Calculated properties

Formula, Symmetry, System, Method, Remark, Surface energy [J/m2]
TaNbC2, P4/mmm, "(110) surface, 4.4 Å film", r2SCAN meta-GGA, doubtful: it includes the strain energy of another functional's geometry, 1.68
HfTiSi2, Pmn21, "(100)-oriented surface, 7.4 Å film", PET-OMat-S (machine-learned potential), -, 1.85
3R-calcium disilicide, R-3m, "(11-20)-oriented surface, 5.7 Å film", DFT (PBEsol), -, 1.12
TaW, Cmmm, "(010)-oriented surface, 4.6 Å film", PET-OMAD-S (machine-learned potential), -, 2.90
La4N2Se3, Pnnm, "(100)-oriented surface, 14.4 Å film", MACE-MPA-0 (machine-learned potential), -, 0.95
MoAl5, P6322, "(10-10)-oriented surface, 8.5 Å film", r2SCAN meta-GGA, -, 2.09
MgAl2, Cmcm, "(100) surface, 8.3 Å film", DFT-LDA, doubtful: it includes the strain energy of another functional's geometry, 1.05
TiNiGe2, Pmn21, "(110)-oriented surface, 9.8 Å film", DFT (PBE), -, 0.68
lithium tetrabromoaluminate (LiAlBr4), Cmmm, "(100)-oriented surface, 8.4 Å film", DFT (PBEsol), -, 0.36
Heusler TiRu2Al, Fm-3m, "(110) surface, 8.5 Å film", DFT-LDA, doubtful: it includes the strain energy of another functional's geometry, 2.70
Si2CGe, P63mc, "(10-10) surface, 5.9 Å film", DFT (PBEsol), -, 0.85
Ge2SiC, P3m1, "(11-20) surface, 3.5 Å film", r2SCAN meta-GGA, doubtful: it includes the strain energy of another functional's geometry, 0.42
WMoSi4, P4/mmm, "(101) surface, 8.9 Å film", PW91, doubtful: it includes the strain energy of another functional's geometry, 2.10
RuNiGeSi, Pmn21, "(010)-oriented surface, 5.5 Å film", DFT (PBEsol), -, 2.45
GaAlPSb, R3m, "(11-20)-oriented surface, 4.1 Å film", DFT (PBEsol), -, 0.48
TiIrSi2, Pmn21, "(100)-oriented surface, 7.8 Å film", r2SCAN meta-GGA, doubtful: it includes the strain energy of another functional's geometry, 1.38
InScO3, C2/m, "(100) surface, 11.5 Å film", DFT (PBEsol), -, 0.99
Ga2AlAsSb2, I-4m2, "(100)-oriented surface, 8.0 Å film", DFT (PBEsol), -, 0.54
InGa3As4, Cm, "(010)-oriented surface, 6.2 Å film", DFT (PBEsol), doubtful: it includes the strain energy of another functional's geometry, 0.61
yttrium niobate (YNbO4), P2/c, "(001)-oriented surface, 10.5 Å film", WC, doubtful: it includes the strain energy of another functional's geometry, 1.01
KSbSe2, P2/c, "(001) surface, 18.8 Å film", DFT (PBE), -, 0.12
zinc-blende aluminum phosphide, -, "(110)-oriented surface, 9.7 Å film", DFT (PBEsol), -, 1.01
ZrTiSi2, P21/m, "(010) surface, 5.5 Å film", DFT (PBEsol), -, 2.06
RhCo4, Immm, "(010)-oriented surface, 3.5 Å film", MACE-MPA-0 (machine-learned potential), -, 2.38
YPtSb, F-43m, "(110) surface, 11.5 Å film", LAK, doubtful: it includes the strain energy of another functional's geometry, 1.07
K2AgTaS4, Fddd, "(010)-oriented surface, 16.9 Å film", DFT-LDA, doubtful: it includes the strain energy of another functional's geometry, 0.27
NiAs-type MnSb, P63/mmc, "(10-10) surface, 7.1 Å film", DFT (PBE), -, 0.80
MgCd4S4Te, I-4m2, "(100)-oriented surface, 4.3 Å film", DFT (PBE), -, 0.27
w-BN, P63mc, "(11-20) surface, 3.8 Å film", WC, doubtful: it includes the strain energy of another functional's geometry, 3.09
WC-type molybdenum phosphide, -, "(11-20)-oriented surface, 6.4 Å film", optB88-vdW, doubtful: it includes the strain energy of another functional's geometry, 2.53
W2GeSi3, Amm2, "(010)-oriented surface, 4.6 Å film", DFT (PBE), -, 2.01
PbSiGe2, Pmn21, "(100)-oriented surface, 8.4 Å film", r2SCAN+SOC, doubtful: it includes the strain energy of another functional's geometry, 0.81